Calculated properties

Calculations on AlIn2As3 [I-4m2, #119] (-3.6% biaxial strain in (110), no Poisson relaxation) with DFT-PBE yield a CBM effective mass of 0.04 m_e.
With revPBE, we obtain for AlKF4 [I-4m2, #119] a CBM effective mass of 0.62 m_e.
With rSCAN, we obtain for Ti3Si5C8 [P-4, #81] a CBM effective mass of 0.68 m_e.
Calculations on VTaO5 [P2/m, #10] with DFT-PBEsol (remark: doubtful) yield a CBM effective mass of 1.00 m_e.
Calculations on Sn3ZnO4 [I4mm, #107] (uniaxially strained by +2% along [001], zero transverse strain) with PBE+D3(BJ) yield a CBM effective mass of 0.36 m_e.
With DFT-PBE, we obtain for Hf3N2O3 [Cmcm, #63] (under 6 GPa) a CBM effective mass of 0.89 m_e.
With PBEsol+D3(BJ), we obtain for InGaAlP3 [P3m1] a CBM effective mass of 0.12 m_e.
With PBE+D3, we obtain for Ge3Si3N8 [Pm] a CBM effective mass of 0.36 m_e.